DFT results

NiCu in C2/m by PET-OMat-S (machine-learned potential) => V/N 11.2 Å³/atom
Cs2SnTe4Zn in I-42m by HSE => V/N 39.6 Å³/atom
LaSc2Ga2 in Fmmm by GGA-PBEsol => V/N 23.3 Å³/atom
Ag8Al in I4/mmm by r2SCAN+SOC => V/N 17.0 Å³/atom